Calculated properties

RhLiNa$_2$H$_6$ in #225 by vdW-DF3-opt1 => polycrystalline longitudinal sound velocity 5.547 km/s, transverse acoustic velocity v$_T$ in polycrystalline form 3.444 km/s, θ$_D$ from the mean sound velocity 538.1 K
GaAlSb2 in Pmm2 by DFT-r2SCAN => polycrystalline longitudinal sound velocity 4.535 km/s, transverse acoustic velocity v$_T$ in polycrystalline form 2.631 km/s, θ$_D$ from the mean sound velocity 282.3 K
Mo$_3$TiCN in #44 by DFT-PBEsol => polycrystalline longitudinal sound velocity 7.481 km/s, transverse acoustic velocity v$_T$ in polycrystalline form 4.253 km/s, θ$_D$ from the mean sound velocity 616.5 K
Pt$_2$CaSrGe$_2$Si$_4$ in #38 by DFT-PBEsol => polycrystalline longitudinal sound velocity 4.814 km/s, transverse acoustic velocity v$_T$ in polycrystalline form 2.517 km/s, θ$_D$ from the mean sound velocity 316.9 K
Ga$_2$AlInAsSb$_3$ in #6 by DFT-PBEsol => polycrystalline longitudinal sound velocity 4.108 km/s, transverse acoustic velocity v$_T$ in polycrystalline form 2.279 km/s, θ$_D$ from the mean sound velocity 247.1 K
Mg$_3$Rb$_2$CsH$_9$ in #160 by DFT-PBEsol => polycrystalline longitudinal sound velocity 4.300 km/s, transverse acoustic velocity v$_T$ in polycrystalline form 2.649 km/s, θ$_D$ from the mean sound velocity 351.1 K
ZnNi$_4$Yb in #216 by MACE-MPA-0 (machine-learned potential) => polycrystalline longitudinal sound velocity 4.511 km/s, transverse acoustic velocity v$_T$ in polycrystalline form 2.427 km/s, θ$_D$ from the mean sound velocity 340.5 K
CuRhYMg in #216 by PET-OMat-S (machine-learned potential) => polycrystalline longitudinal sound velocity 4.286 km/s, transverse acoustic velocity v$_T$ in polycrystalline form 1.855 km/s, θ$_D$ from the mean sound velocity 236.9 K
GaCuRhIr in #216 by PET-OMAD-S (machine-learned potential) => polycrystalline longitudinal sound velocity 4.965 km/s, transverse acoustic velocity v$_T$ in polycrystalline form 2.534 km/s, θ$_D$ from the mean sound velocity 359.5 K
SrMg2Zr3N6 in C2/m by DFT-r2SCAN => polycrystalline longitudinal sound velocity 7.805 km/s, transverse acoustic velocity v$_T$ in polycrystalline form 4.612 km/s, θ$_D$ from the mean sound velocity 651.3 K
Zn$_4$BeMgSe$_2$Te$_4$ in #8 by DFT-PBEsol => polycrystalline longitudinal sound velocity 4.026 km/s, transverse acoustic velocity v$_T$ in polycrystalline form 2.155 km/s, θ$_D$ from the mean sound velocity 243.2 K
CdMg$_3$Rb$_2$Cs$_2$P$_4$ in #42 by DFT-PBEsol => polycrystalline longitudinal sound velocity 3.518 km/s, transverse acoustic velocity v$_T$ in polycrystalline form 2.144 km/s, θ$_D$ from the mean sound velocity 233.9 K